Calculated properties

Si-I, Pt_{Si}–Sb_{Si} pair, net spin 0 μB at charge +1 and 1 μB at charge 0 by DD-r²SCAN => generalised configuration coordinate offset ΔQ between the +1 and 0 charge states 1.97 amu^½ Å, largest shift in atomic position between the relaxed +1 and 0 charge states 0.11 Å
Si on Hf's site near the interface of monoclinic HfO2(001) on amorphous SiO2, 3.9 Å into the monoclinic HfO2 from interface 1, at a site bonded to 7 O by HSE06 (remark: one site in one model; this method missed its lab check; includes rebonding) => mass-weighted structural difference between the equilibrium geometries in charge states 0 and -2 12.3 amu^½ Å